Calculated properties

At the DFT-HSE06 level, (Zn, Ge)-codoped w-GaN with Zn on 25% and Ge on 25% of cation sites (0 GPa, Ga24Zn12Ge12N48 quasirandom supercell, single configuration) (remark: this method missed its lab check) shows a calculated band-gap energy (counting any defect levels) of 1.99 eV.

At the DFT-r2SCAN level, wurtzite AlN co-doped with 12.5% Mg and 12.5% Zr on the cation sublattice, with the dopants restricted to every other basal plane (Al36Mg6Zr6N48 cell at its equilibrium lattice parameters) (remark: the same calculation in HSE06 missed its lab check) shows a calculated band-gap energy (counting any defect levels) of 2.69 eV.

At the HSE06 on r2SCAN+rVV10 geometries level, magnesium-doped HfO2, antipolar orthorhombic phase (Pbca), 6.25% of cation sites doped, 3.12% of oxygen sites vacant as compensation (lattice-matched to the polar phase's (111) plane under 0% biaxial strain, own minimum-energy orientation, cation disorder from a single Hf30Mg2O62 SQS) (remark: not checked against measurements) shows a calculated band-gap energy (counting any defect levels) of 5.64 eV.

According to r2SCAN+rVV10, wurtzite GaN with Sr on 16.7% of the cation sites and Sn on 16.7% of the cation sites (stress-free, one quasi-random Ga32Sr8Sn8N48 cell) (remark: the same calculation in HSE06 missed its lab check) has a calculated band-gap energy (counting any defect levels) of 0.51 eV.

At the HSE06 on r2SCAN+rVV10 geometries level, a bilayer of GaSe-type GaInSe2 (Se-Ga-In-Se from the bottom) in AbbA BaaB stacking (stacking listed bottom to top, anions in uppercase) (remark: not checked against measurements) shows a calculated band-gap energy of 1.87 eV.

At the HSE06 on r2SCAN+rVV10 geometries level, magnesium-doped tetragonal Hf0.75Zr0.25O2 (space group P42/nmc) with Mg on 6.25% of its cation sites and compensating vacancies on 3.12% of its O sites (0 GPa, Hf23Zr7Mg2O62 quasirandom supercell, single configuration) (remark: not checked against measurements; the tetragonal cell is distorted, and is tetragonal only on average) shows a calculated band-gap energy (counting any defect levels) of 5.86 eV.

According to HSE06 on r2SCAN+rVV10 geometries, antipolar orthorhombic Pbca ZrO2 with cation fractions of 6.25% yttrium and 3.12% molybdenum (0 GPa, Zr29Y2MoO64 quasirandom supercell, single configuration) (remark: not checked against measurements) has a calculated band-gap energy (counting any defect levels) of 3.28 eV.

According to HSE06 on r2SCAN+rVV10 geometries, wurtzite AlN with Li on 8.33% of the cation sites and V on 8.33% of the cation sites (stress-free, one quasi-random Al40Li4V4N48 cell, lowest unconstrained path found for polarization reversal in 48 formula units) (remark: a structure wasn't relaxed in its final electronic state; a structure has almost no gap, so the k-mesh may be too coarse; an electronic state is unsure) has a calculated band-gap energy (at the transition state) of 0.62 eV.

At the rev-vdW-DF2 with spin-orbit coupling level, a bilayer of GaSe-type Ga2SeTe (Se-Ga-Ga-Te from the bottom) on ZrSe2 in AbC BccB stacking (stacking listed bottom to top, anions in uppercase, layers strained to a common in-plane lattice constant) (remark: not checked against measurements; rough, as the gap is nearly or fully closed; a negative gap means that bands overlap) shows a calculated band-gap energy of -0.03 eV.

According to HSE06 on r2SCAN+rVV10 geometries, tetragonal (P42/nmc) ZrO2 doped with Mg on 3.12% of the cation sites, with compensating vacancies on 1.56% and uncompensated vacancies on 3.12% of the O sites (0 GPa, Zr31MgO61 quasirandom supercell, single configuration) (remark: not checked against measurements) has a calculated band-gap energy (counting any defect levels) of 1.66 eV.

According to HSE06 on r2SCAN+rVV10 geometries, scandium-doped o-Hf0.75Zr0.25O2 (Pbcn), dopant content 6.25% of cation sites, compensating oxygen-vacancy content 1.56% of oxygen sites (0 GPa, Hf23Zr7Sc2O63 quasirandom supercell, single configuration) (remark: not checked against measurements) has a calculated band-gap energy (counting any defect levels) of 5.34 eV.

According to DFT-PBEsol, Pca21 ZrO2 with S replacing 1.56% of the anions (Zr32O63S cell at its equilibrium lattice parameters) (remark: not checked against measurements) has a calculated band-gap energy (counting any defect levels) of 3.09 eV.

At the HSE06 on r2SCAN+rVV10 geometries level, a perovskite cell of 8 BaTiO3 units with co-substitution of 2 Ba by Bi and 2 Ti by Sc (SQS, no configurational averaging, zero stress, space group: Cm) (remark: not checked against measurements) shows a calculated band-gap energy of 4.08 eV.

According to HSE06 on r2SCAN+rVV10 geometries, layered hexagonal (held flat) AlN with Mg on 25% of the cation sites and Zr on 25% of the cation sites, with the dopants filling adjacent basal planes in turn (Al24Mg12Zr12N48 cell at its equilibrium lattice parameters) (remark: this method missed its lab check) has a calculated band-gap energy (counting any defect levels) of 2.87 eV.

According to HSE06 on r2SCAN+rVV10 geometries, zinc blende Al0.67Sc0.33N with Si on 4.17% of the cation sites and C on 4.17% of the anion sites (stress-free, one quasi-random Al30Sc16Si2C2N46 cell) (remark: this method missed its lab check) has a calculated band-gap energy (counting any defect levels) of 3.23 eV.

At the DFT-PBEsol level, polar orthorhombic (Pca21) HfO2 with Sc on 12.5% of the cation sites and W on 6.25% of the cation sites (stress-free, one quasi-random Hf26Sc4W2O64 cell) (remark: not checked against measurements) shows a calculated band-gap energy (counting any defect levels) of 2.30 eV.

At the DD-PBE0 on r2SCAN+rVV10 geometries level, orthorhombic Ca5Sn4O13 [Cmc2_1] shows a calculated band-gap energy of 4.95 eV.

According to DFT-PBEsol, lanthanum-doped Hf0.5Zr0.5O2, antipolar orthorhombic phase (Pbca), 12.5% of cation sites doped, 3.12% of oxygen sites vacant as compensation (lattice-matched to the polar phase's (001) plane under 0% biaxial strain, own minimum-energy orientation, cation disorder from a single Hf14Zr14La4O62 SQS) (remark: not checked against measurements) has a calculated band-gap energy (counting any defect levels) of 3.72 eV.

According to DFT (LDA), a GaSe-type Ga2SSe bilayer in AbbA BaaB stacking with the layers facing each other through their Se planes, each layer Se-Ga-Ga-S from the interface outward (stacking listed bottom to top, anions in uppercase) (remark: not checked against measurements) has a calculated band-gap energy of 1.78 eV.

According to DFT-PBEsol, perovskite-type SrZrO3 incorporating 1 Sc on the Zr sublattice and 1 H in the interstices per 8 formula units (lowest-energy config. found, stress σ = 0, s.g. P1) (remark: not checked against measurements) has a calculated band-gap energy of 3.71 eV.

According to DFT-HSE06, vanadium and nitrogen co-doped monoclinic ZrO2 (P21/c) with cation-site and anion-site dopant fractions of 6.25% and 3.12% respectively (0 GPa, Zr30V2O62N2 quasirandom supercell, single configuration) (remark: not checked against measurements) has a calculated band-gap energy (counting any defect levels) of 4.05 eV.

According to HSE06 on r2SCAN+rVV10 geometries, layered hexagonal (held flat) Al0.75Sc0.25N with Zn on 4.17% of the cation sites and Zr on 4.17% of the cation sites (stress-free, one quasi-random Al32Sc12Zr2Zn2N48 cell) (remark: this method missed its lab check) has a calculated band-gap energy (counting any defect levels) of 2.91 eV.

According to DFT (LDA), PtSSe stacked AbC BaC on a ZrS2 layer, its Se side down and S side up (Se-Pt-S) (stacking listed bottom to top, anions in uppercase, layers strained to a common in-plane lattice constant) (remark: not checked against measurements) has a calculated band-gap energy of 0.15 eV.

At the r2SCAN+rVV10 level, cubic (zinc blende) AlN with 4.17% cation substitution by Si and 4.17% anion substitution by C (0 GPa, Al46Si2C2N46 quasirandom supercell, single configuration) (remark: the same calculation in HSE06 missed its lab check) shows a calculated band-gap energy (counting any defect levels) of 3.08 eV.